Simulation summary

Formula; Case; Functional; Remark; Mean ICOHP per F-Ge bond, added F with 2 Ge neighbors [eV]; ICOBI_avg (F–Ge) for added F with 2 F–Ge bonds
F/Ge(100), coverage 12.5 F nm⁻², adsorbed on the clean p(2×2) buckled-dimer reconstruction; 1.28 nm² cell; r²SCAN+rVV10; "a rebuilt layer, which a real surface needn't reach; from a provisional projection"; -3.59; 0.32